DFT results

| Crystal | Symmetry | System | Theory | Remark | Result |
|---|---|---|---|---|---|
| ZrSiO₄ | I4₁/amd, tetragonal | nitrogen substitutional on oxygen, net spin 1 μB at charge 0 and 0 μB at charge -1 | DD-r²SCAN | such values missed their lab check | emission width at 0 K (electron capture at charge 0) 0.62 eV; emission width at 0 K (hole capture at charge -1) 0.64 eV |
| a single Os adatom on W(100) | - | - | transition-state theory on r²SCAN+rVV10 | this method missed its lab check on barriers; the slab's magnetism may be an artefact; the prefactor is assumed, and may be tenfold off | rate per path of exchange with a surface atom (25 °C) 4.4e-19 s⁻¹; rate per path of exchange with a surface atom (100 °C) 6.3e-13 s⁻¹; rate per path of exchange with a surface atom (250 °C) 6.7e-06 s⁻¹; rate per path of exchange with a surface atom (400 °C) 0.052 s⁻¹ |
| a-GaZnO (Ga:Zn = 1:2) | - | O atom (bonded to 1 Ga and 2 Zn; 3.15 Å from the defect) at an O vacancy (charge +2; the missing O was bonded to 1 Ga and 2 Zn; nearest metals Zn at 2.4 Å, Ga at 2.4 Å, Zn at 3.0 Å, Zn at 3.2 Å and Zn at 3.5 Å) | DFT-r2SCAN | such values missed their lab check; a learned potential made the glass | quadrupole coupling C_Q of ¹⁷O 4.86 MHz; field-gradient asymmetry η 0.81 |
| Co replacing Ni at the Σ5 (310) symmetric tilt boundary about [001] in fluorite-structured NiSi₂ | - | one solute atom per 0.92 nm² | RPBE | not checked against measurements | segregation energy from a substitutional site in bulk NiSi2 (negative if bound) (most stable site) 0.10 eV |